Simulation summary

crystal, system, theory, remark, result
bare Mo(110) surface, "Cl atom (in Cl3Ta; bonded to Ta) of reacted TaCl5 (split into Cl3Ta (on Mo) and 2 × Cl (on Mo)), 0.89 nm⁻² coverage", r²SCAN ΔSCF on r²SCAN+rVV10 geometries, not checked against measurements; other products may be lower, "initial-state part of the Cl 2p3/2 shift (relative to Cl bonded to Ta in gaseous TaCl5, a mean over 5 such atoms, after adding the adsorbate-free surface's work function) -0.62 eV"
amorphous In2O3, "O atom (bonded to 4 In; 3.36 Å from the defect) (the lower in coupling of 2 such) at an O vacancy with one H 2.1 Å away (charge -1; as H on metal; the missing O was bonded to 3 In; the metals nearest to the vacant site are In at 1.6 Å, In at 1.8 Å, In at 2.1 Å, In at 3.6 Å and In at 3.8 Å)", HSE06 on r²SCAN geometries, "such values missed their lab check; a learned potential made the glass; it may ionize in a larger cell; metals trap two of the electrons, and in HSE06 such forms are almost never as stable as charge +1", quadrupole coupling C_Q of ¹⁷O -2.07 MHz
monoclinic hafnium(IV) oxide, "vacancy-hydrogen pair (Vac(O)–H(i)), O site with Hf coordination number 4 and average bond distance 2.20 Å, supercell moment 0 μB for charge -1, 1 μB for charge -2", DD-r²SCAN, the host also self-traps holes; such values missed their lab check, vertical emission energy if radiative (hole capture at charge -2) 5.10 eV
"Ni(CH2CHCH2)2* → Ni(CH2CHCH2)(CH2CHCH)* + H* on δ-Ni2Si(100) (b < a < c), Ni-terminated, 4.8 I nm⁻² precoverage", A = 1.05 nm², rev-vdW-DF2, "this method missed its lab check on clean surfaces' barriers; close to its periodic image, so may depend on the cell's size", activation barrier from the adsorbed reactant 0.92 eV